Relaxed structures from a DFT study of C on N's site at the perfect basal screw dislocation in AlN (P63mc)

They can include metastable forms and reference structures, such as a clean host or a free molecule. Learned potentials proposed many of the starting structures, and made any amorphous part.

The defect in the dipole's cell (Al288CN287, charge +2, net moment 1 μB), relaxed in r2SCAN:
576
Lattice="16.2484 -14.9327 1.5532 16.1962 14.9327 -1.5536 0 0 12.4276" pbc="T T T"
N 22.735 7.17 -0.682
Al 10.157 7.736 -0.569
Al 20.943 7.777 -0.5
N 20.942 9.671 -0.469
N 20.976 4.652 -0.414
Al 11.96 5.275 -0.382
N 11.946 7.172 -0.429
N 17.341 7.173 -0.38
Al 15.547 7.763 -0.362
N 15.542 9.66 -0.357
Al 11.969 10.235 -0.422
Al 17.337 10.255 -0.359
N 15.557 4.684 -0.288
Al 17.347 5.279 -0.31
N 17.325 12.151 -0.286
Al 15.535 12.738 -0.253
N 11.932 2.201 -0.169
N 17.34 2.187 -0.144
Al 15.545 2.788 -0.144
N 15.568 -0.298 0.112
Al 17.351 0.293 0.085
N 20.95 -0.396 0.192
Al 11.959 0.296 0.153
N 3.771 2.213 0.182
Al 29.053 2.795 0.187
N 17.349 -2.79 0.289
Al 15.55 -2.195 0.262
N 10.2 -0.295 0.347
N 11.959 -2.789 0.351
Al 20.837 -2.277 0.38
N 25.447 2.228 0.36
Al 10.174 -2.182 0.496
Al 22.778 -0.452 0.537
Al 7.442 2.802 0.514
N 10.157 -5.261 0.616
N 22.74 -2.636 0.646
N 7.438 4.71 0.582
Al 25.444 5.267 0.59
Al 22.706 -4.731 0.738
Al 23.645 7.776 0.848
Al 6.536 -4.658 0.917
N 23.651 4.63 0.914
N 26.419 -5.301 0.984
N 6.521 -2.76 0.954
Al 23.689 2.731 0.991
Al 9.23 5.269 0.966
N 9.219 7.177 0.96
Al 26.421 -2.197 1.112
Al 20.047 5.272 1.143
N 20.039 7.166 1.062
Al 12.856 7.754 1.135
N 12.856 9.649 1.132
Al 20.031 10.26 1.104
N 28.192 -2.803 1.225
Al 4.731 -2.188 1.169
N 9.179 2.206 1.231
N 12.861 4.687 1.196
N 18.257 4.681 1.246
N 14.647 7.171 1.192
Al 18.243 7.765 1.164
N 18.239 9.661 1.183
Al 14.651 10.244 1.203
N 26.428 -0.309 1.285
Al 6.479 0.336 1.302
N 20.045 2.167 1.305
Al 14.655 5.275 1.251
N 14.64 12.14 1.286
Al 18.227 12.742 1.277
N 4.717 -0.29 1.374
N 31.771 -0.296 1.446
Al 28.201 0.295 1.439
N 14.639 2.194 1.425
Al 12.85 2.792 1.371
Al 18.244 2.786 1.378
Al 1.115 0.302 1.465
Al 14.656 0.295 1.645
N 14.64 -12.74 1.675
Al 18.235 -12.135 1.7
N 12.877 -0.296 1.72
N 18.266 -0.307 1.666
Al 20.048 0.29 1.679
N 28.157 2.189 1.736
N 18.249 -10.234 1.842
N 14.656 -2.787 1.831
Al 18.231 -2.203 1.844
Al 4.679 2.811 1.78
N 12.859 -10.246 1.913
Al 14.654 -9.653 1.853
Al 20.038 -9.643 1.934
N 14.647 -7.758 1.915
Al 18.233 -7.176 1.934
N 18.235 -5.281 1.923
Al 14.647 -4.682 1.913
Al 12.862 -2.192 1.877
Al 9.22 0.283 1.892
N 6.438 2.194 1.936
Al 26.396 2.812 1.919
N 20.04 -7.743 2.02
Al 12.855 -7.161 1.983
N 12.857 -5.27 1.993
Al 20.014 -4.71 2.026
N 20.027 -2.82 1.963
N 9.234 -2.765 2.094
N 23.787 -0.43 2.118
N 26.372 4.69 2.107
Al 6.502 5.268 2.133
N 9.235 -7.766 2.159
N 23.686 -5.253 2.242
Al 9.245 -4.664 2.183
Al 23.679 -7.182 2.261
Al 23.752 -2.292 2.33
N 7.452 -5.258 2.444
N 22.736 7.163 2.42
Al 25.512 -4.719 2.521
Al 7.453 -2.175 2.496
Al 22.737 5.266 2.486
Al 10.149 7.743 2.537
N 25.512 -2.829 2.619
N 10.164 4.69 2.559
Al 20.941 7.767 2.602
N 20.941 9.664 2.636
N 3.822 -2.777 2.722
N 7.5 -0.279 2.71
N 22.691 2.127 2.651
N 20.947 4.681 2.699
Al 11.957 5.275 2.725
N 11.943 7.172 2.679
N 17.342 7.173 2.724
Al 15.548 7.762 2.745
Al 11.955 10.227 2.682
Al 17.338 10.253 2.748
Al 29.103 -2.206 2.81
Al 10.158 2.8 2.775
Al 20.93 2.789 2.832
N 15.554 4.685 2.818
Al 17.345 5.279 2.793
N 15.545 9.657 2.754
N 17.328 12.149 2.823
Al 25.485 0.261 2.867
N 11.934 2.196 2.937
Al 15.537 12.736 2.858
N 2.021 -0.291 2.994
N 29.1 -0.31 2.967
Al 3.804 0.315 2.978
Al 30.882 0.294 3.025
N 17.337 2.191 2.955
Al 15.542 2.789 2.959
N 17.337 -12.733 3.23
Al 15.549 -12.143 3.244
N 15.564 -0.297 3.216
Al 17.346 0.297 3.188
N 20.967 -0.33 3.284
Al 11.959 0.294 3.258
N 3.772 2.207 3.291
Al 29.07 2.796 3.299
N 15.553 -10.246 3.39
Al 17.344 -9.653 3.405
N 17.342 -2.792 3.399
Al 15.548 -2.195 3.37
Al 22.718 0.311 3.431
N 25.413 2.164 3.439
N 20.953 -10.219 3.485
Al 11.966 -9.641 3.495
N 11.948 -7.75 3.543
N 17.341 -7.758 3.479
Al 15.545 -7.169 3.469
N 15.547 -5.274 3.468
Al 17.334 -4.688 3.469
N 11.959 -2.791 3.457
Al 20.951 -2.225 3.512
N 10.2 -0.297 3.451
Al 20.949 -7.184 3.597
N 20.959 -5.283 3.576
Al 11.952 -4.682 3.553
Al 10.174 -2.183 3.602
Al 7.445 2.792 3.624
Al 10.152 -7.16 3.695
N 10.156 -5.264 3.719
N 7.442 4.692 3.693
Al 25.451 5.291 3.7
N 22.751 -7.757 3.775
Al 22.748 -4.716 3.793
N 22.738 -2.825 3.779
Al 6.535 -4.661 4.023
N 23.665 4.682 4.029
Al 23.644 7.777 3.952
N 26.403 -5.292 4.081
N 6.521 -2.762 4.06
Al 23.675 2.799 4.075
Al 9.232 5.263 4.071
N 9.22 7.165 4.067
Al 26.428 -2.216 4.227
N 20.033 7.18 4.171
Al 12.853 7.755 4.241
N 12.851 9.648 4.24
Al 20.03 10.259 4.209
N 28.201 -2.813 4.336
Al 4.731 -2.19 4.277
N 9.181 2.198 4.34
N 12.858 4.687 4.303
Al 20.03 5.289 4.25
N 14.645 7.172 4.299
Al 18.238 7.77 4.27
N 18.237 9.665 4.292
Al 14.645 10.245 4.309
N 26.442 -0.332 4.38
Al 6.479 0.333 4.412
N 20.007 2.186 4.424
N 18.242 4.69 4.355
Al 14.652 5.276 4.357
N 14.635 12.141 4.396
Al 18.227 12.742 4.385
N 4.717 -0.292 4.484
Al 28.199 0.288 4.539
N 14.636 2.195 4.53
Al 12.847 2.792 4.477
Al 18.223 2.795 4.487
N 31.778 -0.299 4.561
Al 1.119 0.301 4.576
Al 14.652 0.296 4.75
N 14.653 -12.74 4.785
Al 18.237 -12.137 4.808
N 12.874 -0.297 4.826
N 18.252 -0.304 4.768
Al 20.026 0.301 4.774
N 28.151 2.188 4.834
N 18.249 -10.237 4.95
N 14.653 -2.788 4.936
Al 18.242 -2.202 4.942
Al 4.68 2.807 4.888
N 12.867 -10.245 5.021
Al 14.658 -9.651 4.96
Al 20.039 -9.648 5.04
N 14.647 -7.757 5.021
Al 18.241 -7.171 5.039
N 18.248 -5.274 5.027
Al 14.646 -4.682 5.019
Al 12.861 -2.192 4.983
Al 9.222 0.28 4.998
N 6.438 2.19 5.048
Al 26.379 2.8 4.996
N 20.039 -7.752 5.13
Al 12.854 -7.161 5.089
N 12.856 -5.271 5.1
Al 20.037 -4.693 5.111
N 20.037 -2.796 5.054
N 23.74 -0.32 5.102
N 9.235 -2.765 5.199
N 26.374 4.684 5.204
Al 6.501 5.262 5.236
N 9.24 -7.75 5.266
N 23.687 -5.285 5.341
Al 9.245 -4.664 5.288
Al 23.686 -2.209 5.334
Al 23.676 -7.19 5.361
N 7.452 -5.256 5.549
N 22.73 7.184 5.527
Al 25.483 -4.701 5.613
Al 7.453 -2.177 5.603
Al 22.729 5.293 5.59
Al 10.146 7.75 5.631
N 25.463 -2.799 5.718
N 22.66 2.168 5.734
N 10.164 4.685 5.668
Al 20.936 7.779 5.709
N 20.94 9.673 5.744
N 3.821 -2.778 5.829
N 7.502 -0.282 5.817
N 20.937 4.705 5.805
Al 11.955 5.276 5.832
N 11.939 7.174 5.787
N 17.337 7.18 5.833
Al 11.944 10.234 5.781
Al 29.097 -2.205 5.917
Al 25.454 0.272 5.918
Al 10.16 2.796 5.883
Al 20.903 2.813 5.933
N 15.547 4.688 5.926
Al 17.336 5.286 5.901
Al 15.544 7.766 5.852
N 15.541 9.661 5.861
Al 17.334 10.256 5.855
N 17.322 12.153 5.931
N 11.936 2.196 6.046
Al 15.53 12.739 5.966
N 2.021 -0.291 6.106
N 29.094 -0.308 6.077
Al 3.803 0.316 6.088
Al 30.875 0.295 6.132
N 17.321 2.194 6.064
Al 15.532 2.791 6.067
N 17.341 -12.734 6.339
N 15.555 -0.298 6.321
Al 17.333 0.298 6.288
Al 15.555 -12.142 6.354
N 20.944 -0.306 6.381
Al 11.961 0.294 6.366
N 3.772 2.21 6.402
Al 29.065 2.797 6.398
N 15.557 -10.245 6.498
Al 17.346 -9.652 6.51
N 17.342 -2.791 6.498
Al 15.548 -2.195 6.473
Al 22.693 0.341 6.458
N 25.399 2.182 6.528
N 20.953 -10.225 6.592
Al 11.967 -9.643 6.6
N 17.342 -7.756 6.583
N 11.948 -7.75 6.649
Al 15.546 -7.167 6.574
N 15.548 -5.273 6.573
Al 17.336 -4.686 6.568
N 11.959 -2.787 6.565
Al 20.947 -2.205 6.605
N 10.2 -0.295 6.56
Al 20.951 -7.177 6.696
N 20.962 -5.275 6.676
Al 11.954 -4.678 6.66
Al 10.173 -2.181 6.709
Al 7.445 2.799 6.735
Al 10.156 -7.149 6.801
N 10.158 -5.255 6.826
Al 22.753 -4.684 6.849
N 7.44 4.702 6.806
Al 25.453 5.304 6.793
N 22.747 -7.768 6.882
N 22.739 -2.781 6.86
Al 6.535 -4.659 7.13
Al 23.66 2.833 7.134
N 23.666 4.711 7.122
Al 23.644 7.785 7.058
N 26.393 -5.282 7.177
N 6.521 -2.761 7.167
Al 9.233 5.265 7.173
N 9.219 7.169 7.166
Al 26.398 -2.201 7.315
N 20.028 7.194 7.28
Al 12.852 7.759 7.345
N 12.846 9.656 7.341
Al 20.028 10.261 7.317
N 28.178 -2.804 7.439
Al 4.731 -2.19 7.383
N 12.858 4.687 7.411
Al 20.02 5.307 7.355
N 14.643 7.175 7.408
Al 18.233 7.776 7.378
N 18.234 9.67 7.399
Al 14.642 10.25 7.414
N 26.408 -0.313 7.475
Al 6.479 0.335 7.518
N 9.182 2.204 7.45
N 19.987 2.2 7.53
N 18.236 4.697 7.461
Al 14.652 5.278 7.467
N 14.62 12.148 7.503
Al 18.227 12.744 7.491
N 4.718 -0.291 7.591
Al 28.173 0.294 7.634
N 14.638 2.197 7.643
Al 12.848 2.792 7.586
Al 18.208 2.802 7.592
N 31.765 -0.296 7.674
Al 1.111 0.302 7.686
N 14.65 -12.739 7.89
Al 18.237 -12.136 7.917
N 12.875 -0.294 7.936
N 18.233 -0.304 7.868
Al 14.654 0.297 7.86
Al 19.994 0.313 7.862
N 28.146 2.193 7.932
N 14.653 -2.786 8.043
Al 18.236 -2.201 8.04
Al 4.683 2.817 7.996
N 12.868 -10.243 8.126
N 18.25 -10.236 8.058
Al 14.659 -9.651 8.066
Al 20.039 -9.646 8.142
N 14.649 -7.756 8.127
Al 18.237 -7.171 8.143
N 18.24 -5.275 8.13
Al 14.647 -4.681 8.125
N 20.032 -2.797 8.149
Al 12.861 -2.19 8.09
Al 9.223 0.283 8.107
Al 26.382 2.822 8.072
N 20.038 -7.751 8.23
Al 12.856 -7.16 8.195
N 12.857 -5.269 8.206
Al 20.023 -4.69 8.194
N 23.712 -0.288 8.215
N 6.438 2.195 8.156
N 9.236 -2.761 8.307
N 26.375 4.702 8.299
Al 6.507 5.285 8.347
N 9.242 -7.739 8.368
Al 23.678 -7.189 8.445
N 23.682 -5.282 8.421
Al 9.246 -4.66 8.396
Al 23.673 -2.172 8.413
N 22.73 7.19 8.634
N 7.453 -5.25 8.657
Al 25.477 -4.691 8.704
Al 7.453 -2.175 8.71
Al 22.729 5.3 8.688
Al 10.152 7.743 8.723
N 25.442 -2.788 8.826
N 22.646 2.261 8.766
N 10.16 4.701 8.779
Al 20.935 7.778 8.819
N 3.82 -2.776 8.936
N 7.502 -0.279 8.924
N 20.93 4.73 8.908
Al 11.958 5.276 8.94
N 11.94 7.174 8.893
N 17.34 7.179 8.944
N 20.938 9.674 8.853
Al 11.951 10.245 8.881
Al 29.077 -2.198 9.018
Al 25.413 0.316 8.999
Al 10.158 2.806 8.993
Al 20.891 2.852 9.015
N 15.553 4.687 9.035
Al 17.343 5.285 9.014
Al 15.545 7.767 8.959
N 15.54 9.663 8.965
Al 17.334 10.258 8.962
N 17.321 12.154 9.036
Al 15.53 12.74 9.068
N 2.021 -0.289 9.21
N 29.048 -0.301 9.191
Al 3.804 0.319 9.192
Al 30.851 0.294 9.243
N 11.933 2.2 9.154
N 17.334 2.194 9.182
Al 15.54 2.79 9.18
N 17.335 -12.732 9.447
N 15.562 -0.297 9.433
Al 17.343 0.297 9.403
Al 15.547 -12.143 9.462
N 20.909 -0.313 9.45
Al 11.96 0.296 9.474
Al 22.592 0.476 9.451
N 3.772 2.215 9.506
Al 29.05 2.792 9.505
N 15.554 -10.246 9.607
Al 17.344 -9.652 9.617
N 17.339 -2.79 9.602
Al 15.546 -2.194 9.579
N 25.427 2.216 9.608
N 20.959 -10.206 9.701
Al 11.969 -9.638 9.703
N 17.341 -7.756 9.689
Al 15.544 -7.167 9.681
N 15.547 -5.273 9.681
Al 17.334 -4.687 9.674
N 11.96 -2.786 9.672
Al 20.931 -2.197 9.691
N 10.2 -0.293 9.669
N 11.951 -7.746 9.756
Al 20.936 -7.185 9.797
N 20.931 -5.285 9.771
Al 11.955 -4.677 9.767
Al 10.174 -2.181 9.817
Al 7.445 2.805 9.839
Al 10.158 -7.146 9.906
N 10.159 -5.253 9.934
Al 22.691 -4.723 9.87
N 22.728 -2.792 9.943
N 7.441 4.714 9.91
Al 25.46 5.31 9.894
N 22.756 -7.717 9.997
Al 6.534 -4.659 10.238
Al 23.711 2.846 10.154
N 23.675 4.716 10.218
Al 23.645 7.781 10.167
N 26.397 -5.289 10.269
N 6.521 -2.76 10.274
Al 9.226 5.285 10.282
N 9.206 7.216 10.273
Al 26.368 -2.186 10.416
N 20.035 7.184 10.397
N 12.845 9.659 10.444
Al 20.03 10.262 10.425
N 28.156 -2.786 10.545
Al 4.731 -2.188 10.489
N 12.861 4.687 10.518
Al 20.039 5.295 10.475
N 14.644 7.176 10.514
Al 12.853 7.76 10.451
Al 18.239 7.773 10.488
N 18.237 9.667 10.505
Al 14.645 10.248 10.52
N 26.274 -0.296 10.626
Al 6.48 0.338 10.622
N 9.179 2.207 10.555
N 20.039 2.17 10.639
N 18.256 4.684 10.572
Al 14.654 5.278 10.574
N 14.628 12.145 10.605
Al 18.227 12.744 10.597
N 4.718 -0.288 10.695
Al 12.85 2.792 10.693
Al 18.239 2.787 10.707
N 31.765 -0.295 10.77
Al 1.111 0.303 10.788
Al 28.128 0.289 10.756
N 14.639 2.195 10.75
N 14.637 -12.74 10.998
Al 18.236 -12.134 11.023
N 12.877 -0.294 11.044
N 18.263 -0.307 10.987
Al 14.656 0.296 10.968
Al 20.046 0.281 10.988
N 28.126 2.185 11.048
Al 18.225 -2.204 11.144
Al 4.682 2.818 11.102
N 12.86 -10.247 11.235
N 18.25 -10.232 11.164
Al 14.654 -9.653 11.174
N 14.647 -7.757 11.235
N 18.236 -5.278 11.241
Al 14.647 -4.681 11.233
N 14.656 -2.786 11.152
N 20.02 -2.816 11.233
Al 12.862 -2.191 11.199
Al 9.221 0.285 11.214
Al 26.374 2.834 11.192
Al 20.038 -9.64 11.254
N 20.038 -7.738 11.343
Al 12.855 -7.159 11.303
Al 18.23 -7.174 11.252
N 12.857 -5.268 11.314
Al 20.016 -4.706 11.303
N 6.438 2.197 11.258
N 9.235 -2.764 11.415
C 23.274 0.767 11.399
N 26.368 4.701 11.41
Al 6.504 5.29 11.449
N 9.244 -7.737 11.474
Al 9.245 -4.664 11.504
Al 23.701 -2.927 11.511
Al 23.671 -7.144 11.562
N 23.667 -5.062 11.558
N 7.452 -5.253 11.766
Al 25.586 -4.748 11.844
Al 7.453 -2.174 11.816
N 22.823 2.123 11.824
Al 22.752 5.278 11.803
N 25.489 -2.832 11.942
N 10.16 4.705 11.878
N 3.821 -2.775 12.043
N 7.501 -0.278 12.03
Al 29.089 -2.199 12.122
Al 10.157 2.808 12.095
Al 20.951 2.761 12.13
Al 25.493 0.406 12.246
N 2.021 -0.289 12.314
N 29.068 -0.302 12.277
Al 3.803 0.318 12.297
Al 30.862 0.295 12.339
N 17.334 -12.731 12.551
Al 15.545 -12.143 12.566
N 15.552 -10.246 12.712
Al 17.342 -9.653 12.725
N 20.958 -10.206 12.807
Al 11.965 -9.638 12.813
N 17.339 -7.757 12.798
Al 15.543 -7.168 12.789
N 15.547 -5.273 12.788
Al 17.334 -4.688 12.787
N 11.948 -7.748 12.864
Al 20.936 -7.173 12.913
N 20.946 -5.25 12.898
Al 11.953 -4.681 12.875
Al 10.153 -7.157 13.02
N 22.755 -7.706 13.086
